First-principles data

PBEsol ΔSCF on r2SCAN geometries run on antiferrodistortive SrTiO3, titanium vacancy defect (Vac_Ti), charge -4, atom: Sr with 12 O at 2.57 to 2.98 Å, 3.2 Å from the defect (remark: such values missed their lab check, which had only other elements) finished: core-level Sr 3d binding-energy shift (relative to the perfect crystal) = 0.07 eV